| Formula | Space group | System | Theory | Result | measured |
|---|---|---|---|---|---|
| orthorhombic LaAl(3 1 0) surface | Cmcm, No. 63 | - | r2SCAN meta-GGA | surface energy 1.1 J/m2 | - |
| D03 TaW3 | - | - | r2SCAN meta-GGA | net magnetic moment 0.0 μB/atom | - |
| tetragonal YNi4As2(2 1 0) surface | P42/mnm, No. 136 | nonmagnetic calculation | r2SCAN meta-GGA | work function 3.7 eV | - |
| tetragonal ordered BeTe0.5Se0.5 | I-42d, No. 122 | - | r2SCAN meta-GGA | volume 20 Å³/atom | - |
| tetragonal BeZnGe2As4 | I-4, No. 82 | - | r2SCAN meta-GGA | volume 21 Å³/atom | - |
| rhombohedral Li4CaSb2 | R-3m, No. 166 | - | r2SCAN+rVV10 | density 3.42 g/cm³; energy above competing phases 10 meV/atom; cohesive energy 2.92 eV/atom | - |
| hexagonal La3Ni2Cu3 | P-62m, No. 189 | double counting: fixed, bands: r2scan, kelvin: 600 | r2SCAN+DMFT at 600 K with a fixed double counting | magnetic ions' share of the states at the poorer edge of the gap by DMFT, taken as 0 if there is no gap or a wide band sets it 0.00 % | - |
| tetragonal GeMoO4 | I41md, No. 109 | - | r2SCAN meta-GGA | formation energy -1.9 eV/atom | - |
| orthorhombic LiCaBO3 | Pbca, No. 61 | - | HSE06 hybrid DFT | theoretical least direct gap 7.04 eV | - |
| tetragonal Zr4MnCu(3 3 2) surface | I422, No. 97 | - | r2SCAN meta-GGA | work function 3.8 eV | - |
| wolframite-type MnWO4 | - | - | r2SCAN meta-GGA | density 7.35 g/cm³; energy above competing phases -89 meV/atom; cohesive energy 6.06 eV/atom | density 7.2 g/cm³ |
| rhombohedral Y4Pd3Pb4 | R3, No. 146 | - | r2SCAN meta-GGA | net magnetic moment 0.0 μB/atom | - |